DFT results

Cu$_2$Zn$_3$O$_5$ [No. 160], on the lattice of Cd2Zn3O5 by HSE06 -> N(E) within ~0.2 eV of E$_F$ 0.308 states/eV per atom